DFT results

Within mBEEF, a neutral V(Y) center in Rh2Ti2Y in I4/mmm, #139 (25-site supercell) is found to have a near-Fermi-level density of states (DOS, window half-width ≈ 0.4 eV) of 0.844 states/eV per atom. Within HISS, the CoNi2V3 (110) surface in P4/mmm, #123 (film thickness 8.9 Å) is found to have a near-Fermi-level density of states (DOS, window half-width ≈ 0.2 eV) of 0.638 states/eV per atom. Within HSE06, a neutral Sr interstitial in SrPbTeO6 in P312 (27-atom cell) is found to have a calculated widest gap in the density of states around E_F of 2.204 eV and a calculated E_gap (HOMO-LUMO) of 2.204 eV. the CoCuRu2 (11-20) surface in P-6m2, #187 (film thickness 6.5 Å) was studied in HSE06, where its magnetic moment equals 1.22 μB/atom. NNbZr in P4/nmm, #129 was studied in PBEsol (remark: without LO-TO splitting), where its highest optical phonon frequency at Γ equals 550 1/cm. Within r2SCAN, CuMoTi6 in I4/mmm, #139 is found to have a heat of formation of -0.04 eV/atom. The (001) surface of Ni2Cu in C2/c (8.1 Å film) was studied in MACE-MPA-0 (machine-learned potential), where its E_surf equals 1.81 J m⁻². Ba6FO5 in C2/m, #12 was studied in r2SCAN, where its near-Fermi-level density of states (DOS, window half-width ≈ 0.4 eV) equals 0.184 states/eV per atom.